Simulation summary

We ran HSE06 on w-BN and found that its computed E_gap is 6.58 eV. Experiment gives BN (hexagonal, P63/mmc) a band gap of 5.97 eV (bulk).
We ran GFN1-xTB (tight binding) on Ga₃ScO₆ in No. 8 (-2.4% biaxial strain parallel to (001)) and found that its atomic volume is 10.4 Å3/atom.